| compound | symmetry | method | result |
|---|---|---|---|
| sodium indium aluminum telluride (Na2InAlTe4) | I-4, No. 82 | HSE06+D3 | magnetization M 0.00 μ_B/atom |
| Te2Br2Cl2 | P1 | HSE06 | calculated Eg^dir 2.04 eV; calculated SOC-corrected band gap 1.69 eV |